According to HSE06, the (001) surface plane of NbGaF6 (Fm-3m, cubic) (film thickness 9.0 Å) has an ionization potential (IP) of 8.07 eV.

According to MS2, Cu substituting for Rh in SrMgRh4 (F-43m) (25% Cu) has a density of states N(E) averaged over approximately EF ± 0.4 eV of 0.911 states/eV per atom.

At the r²SCAN+SOC level, Cd substituting for Mg in half-Heusler MgNiSb (F-43m) (12.5% Cd) shows a density of states N(E) averaged over approximately EF ± 0.4 eV of 0.460 states/eV per atom.

According to HSE06, the (001) surface of TiNiP (Pnma) (3.4 Å film) has a density of states N(E) averaged over approximately EF ± 0.2 eV of 0.593 states/eV per atom.

According to PET-OMat-S (machine-learned potential), Ir4Al2InSn3 (Pm, monoclinic) has a bulk elastic modulus of 138 GPa.

At the SevenNet-0 (machine-learned potential) level, ordered RbNaCdTe0.5Se1.5 (Pm, monoclinic) shows a cell volume per atom of 33.2 Å^3/atom.

According to r2SCAN, the neutral H interstitial in Nb3N2 (R-3c, rhombohedral) (simulation box of 40 atoms) has a maximum host-atom displacement of 0.032 Å.

According to LDA, an atomically thin sheet of CaSb2O4 (C2/m, monoclinic) (2-layer slab) has a conduction band minimum below the vacuum level of 2.54 eV.

At the HSE06 level, a neutral Zn antisite on the Al site (site 3 of 3) in Ca2PdZn3Al4 (P-4m2, tetragonal) (simulation box of 30 atoms) (remark: doubtful) shows a density of states N(E) averaged over approximately EF ± 0.4 eV of 0.399 states/eV per atom.

According to rev-vdW-DF2, the (111) surface plane of Rb2PdF6 (Fm-3m, cubic) (film thickness 19.8 Å) has an ionization potential (IP) of 6.98 eV.

At the rMS-RPBEl level, P on the Se site in ordered Mg0.5Cd0.5Se (P-4m2, tetragonal) (site fraction 1/16) (remark: doubtful: it includes the strain energy of another functional's geometry) shows a substitutional energy of 2.61 eV.

According to GAM, HgP2 (Pna2_1, orthorhombic) has an average ε∞ of 11.26 and a zero-frequency electronic refractive index (directional average) of 3.355.

According to MACE-MPA-0 (machine-learned potential), Cd on the Al site (next to 6 Al and 6 Rh) in Rh2Al5 (P6_3/mmc, hexagonal) (site fraction 1/20) has a substitutional energy of 1.54 eV.

At the PBEsol level, a neutral Mo antisite on the Hg site in HgMoO4 (C2/c, monoclinic) (simulation box of 24 atoms) (remark: doubtful: the moment doesn't fit the electron count, so bands are partly filled on this k-mesh) shows a total spin moment ms of the cell of 2.356 μB and a highest spin moment of any atom of 1.023 μB.

According to r2SCAN, the (100) surface plane of Ba2CdB2O6 (C2/m, monoclinic) (film thickness 4.2 Å) has an ionization potential (IP) of 3.87 eV.

At the PBEsol level, Mg4MnNi7 (Cmm2, orthorhombic) (pair in the close arrangement) shows a density of states N(E) averaged over approximately EF ± 0.4 eV of 0.851 states/eV per atom, a highest spin moment of any atom of 2.580 μB and a defect pairing energy (negative when pairing is favourable) of 0.192 eV.

According to rSCAN, the (001) surface of KHgSe (C2/m) (14.5 Å film) has a conduction band minimum below the vacuum level of 2.44 eV.

At the MACE-MPA-0 (machine-learned potential) level, KPtO6I (P312, trigonal) (remark: without LO-TO splitting) shows a highest optical phonon frequency at Γ of 586 1/cm.

According to HSE06, the (010) surface plane of Sr2MgPt2Sn3 (Cm, monoclinic) (film thickness 4.4 Å) has a theoretical electronic band gap of 0.00 eV.

At the HSE06 level, Co on the Zn site in ZnO (F-43m, cubic) (site fraction 1/16) (remark: doubtful: it includes the strain energy of another functional's geometry) shows a substitutional energy of -0.10 eV.

At the r2SCAN level, Cd on the Sn site in AgCu4Sn (F-43m, cubic) (site fraction 1/4) shows a density of states N(E) averaged over approximately EF ± 0.4 eV of 0.346 states/eV per atom.

At the r2SCAN level, the (001) surface plane of Zn2WO4 (C2/c, monoclinic) (film thickness 4.3 Å) (remark: doubtful: the cells may differ in a second way, such as a distortion that only some of them made, so their differences needn't come from the stated change) shows a conduction band minimum below the vacuum level of 4.08 eV.

According to r²SCAN0, Ir on the Nb site in ilmenite-type LiNbO3 (R-3, rhombohedral) (site fraction 1/8) has a theoretical highest occupied to lowest unoccupied eigenvalue gap of 2.709 eV, a total spin moment ms of the cell of 2 μB and a highest spin moment of any atom of 1.050 μB.

According to TM, the (001) surface plane of FePSe (P2_1/c, monoclinic) (film thickness 10.6 Å) has an ionization potential (IP) of 5.15 eV.

According to HSE06, the (100) surface plane of YNbSn (P4/nmm, tetragonal) (film thickness 8.3 Å) has a work function φ of 3.75 eV.

At the PBEsol level, the (001) surface plane of Au6CuAl2 (Fmmm, orthorhombic) (film thickness 12.4 Å) (remark: doubtful) shows a density of states N(E) averaged over approximately EF ± 0.2 eV of 0.320 states/eV per atom.

At the HSE12 level, the (100) surface plane of Zn6S5Se (C2, monoclinic) (film thickness 5.7 Å) shows a conduction band minimum below the vacuum level of 3.04 eV.

At the LDA level, the (110) surface plane of BaZnIn4 (Cmcm, orthorhombic) (film thickness 13.5 Å) (remark: doubtful: it includes the strain energy of another functional's geometry) shows a surface formation energy of 0.79 J m⁻².

At the r²SCAN+SOC level, a neutral As vacancy in Al2PAs (R-3m) (32-atom cell) shows a density of states N(E) averaged over approximately EF ± 0.4 eV of 0.196 states/eV per atom.

At the r²SCAN+rVV10 level, Fe7Co2 (P-3m1, trigonal) shows a formation enthalpy of -0.12 eV/atom.

According to PBEsol+U, the (10-10) surface plane of CsVI3 (P6_3/mmc, hexagonal) (film thickness 13.8 Å) (remark: not the ground state) has a highest spin moment of any atom of 2.718 μB.

According to PET-OMAD-S (machine-learned potential), MgNiO3 (R-3, rhombohedral) (remark: without LO-TO splitting) has a highest optical phonon frequency at Γ of 668 1/cm.